DFT results

| Formula | Space group | System | Theory | CBM depth below vacuum [eV] |
|---|---|---|---|---|
| KH | Fm-3m | (110) surface, ending in half a plane of KH over KH, from the bulk band edges | DFT-r2SCAN | 0.2 |